With RPBE, we obtain for Ti3V2Ge3 (0001) [P6_3/mcm] an E_ads(N) from RPBE of -2.25 eV.